Calculated properties

When a Ga atom (bonded to 4 O; 3.66 Å from the defect) at an O vacancy (charge 0; the missing O was bonded to 2 In and 2 Zn; nearest metals In at 1.5 Å, Zn at 2.3 Å, In at 2.3 Å, Zn at 3.3 Å and Ga at 3.4 Å) in low-density amorphous InGaZnO4 (5.24 g/cm³) is calculated with LAK on r2SCAN geometries (remark: such values missed their lab check; a learned potential made the glass), the ⁷¹Ga quadrupolar coupling constant C_Q is 16.2 MHz.